{"formula": "regular Si atom (as a self-trapping site) near the interface of SiO2 on Si(001) (model 3)", "case": "3.4 Å from interface 2 in a-SiO2, coordinated by 4 O", "xc": "TASK", "remark": "one site in one model; shallow levels aren't counted", "thermodynamically stable charge state across the entire band gap of Si [e]": 0.00}